1. gas-phase dissociation CoCl2(NHMe2) → CoCl(NHMe2) + Cl: B2GP-PLYP-D3(BJ)//ωB97X-D3(BJ) (remark: not checked against measurements; spin-contaminated) BDE at 0 K 3.52 eV
2. removal of one oxygen atom from an isolated RuO2I2 molecule to leave RuOI2: ωB97M-V//ωB97X-D3(BJ) (remark: not checked against measurements; unsure, as CCSD(T) disagrees; a ground state's spin is unsure) BDE at 0 K 3.81 eV
3. gas-phase dissociation i-Si4H10 → SiH(SiH3)2 + SiH3: B2GP-PLYP-D3(BJ)//ωB97X-D3(BJ) (remark: not checked against measurements) BDE at 0 K 3.12 eV
4. FeI(CO) + CO dissociation channel of the isolated FeI(CO)2 molecule: ωB97M-V//ωB97X-D3(BJ) (remark: not checked against measurements) BDE at 0 K 0.75 eV
5. removal of one iodine atom from an isolated TiCl2I molecule to leave TiCl2: PBE0-D3(BJ)//ωB97X-D3(BJ) (remark: not checked against measurements) BDE at 0 K 3.04 eV
6. gas-phase dissociation EtSH → CH3CHSH + H, parent molecule: ethanethiol: CCSD(T)//ωB97X-D3(BJ) (remark: not checked against measurements) BDE at 0 K 3.97 eV
7. the gas-phase dissociation RuO2(OH)2 → RuO2(OH) + OH: ωB97M-V//ωB97X-D3(BJ) (remark: not checked against measurements) BDE at 0 K 2.71 eV
8. gas-phase dissociation SnMeEt → SnEt + CH3: ωB97M-V//ωB97X-D3(BJ) (remark: not checked against measurements) BDE at 0 K 2.38 eV
9. Si(NCO) + NCO dissociation channel of the isolated Si(NCO)2 molecule: CCSD(T)//ωB97X-D3(BJ) (remark: not checked against measurements) BDE at 0 K 4.75 eV
10. the gas-phase dissociation LiMe → Li + CH3: ωB97M-V//ωB97X-D3(BJ) (remark: not checked against measurements) BDE at 0 K 2.12 eV
11. the gas-phase dissociation Ta(NtBu)(OH)3 → Ta(OH)3 + NtBu: ωB97M-V//ωB97X-D3(BJ) (remark: not checked against measurements) BDE at 0 K 5.74 eV
12. gas-phase dissociation BCl(OMe) → B(OMe) + Cl: CCSD(T)//ωB97X-D3(BJ) (remark: not checked against measurements) BDE at 0 K 3.02 eV